Computed values

YSi/O-terminated diamond (111) interface by DFT-r2SCAN => areal energy density of the interface -5.82 J/m2
VRh/AlSb (001) interface by DFT-r2SCAN => areal energy density of the interface 0.05 J/m2